Computed values

formula & symmetry & case & theory & ionization potential (IP) [eV] \\
\hline
zavaritskite (BiOF) & - & (001) facet, F-terminated, with Bi beneath, from the bulk band edges & DFT-r2SCAN & 6.87 \\
KGaCr2O8 & C2/m, No. 12 & (001) facet, terminated by a half layer of K, with O beneath, from the bulk band edges & DFT-r2SCAN & 5.87 \\